{"formula": "theta-Al2O3", "sg": "No. 12", "case": "complex of gallium incorporated on the aluminum sublattice and hydrogen at an interstitial site, charge 0, spin 1/2, on the Al site with 4 O at a mean 1.77 Å, about C1 symmetry, nucleus: H with 1 O at 1.49 Å, part of the defect and with the most spin", "xc": "HSE06", "remark": "this charge is never the stable one", "A_iso(¹H) [MHz]": 886, "axial component b of the ¹H hyperfine tensor (with A∥ = a + 2b) [MHz]": 8.21, "net spin within the atom's Voronoi cell [electrons]": 0.514, "s contribution to the site's PAW-sphere spin magnetisation [electrons]": 0.230, "site-projected net spin of p character (PAW sphere) [electrons]": 0.008}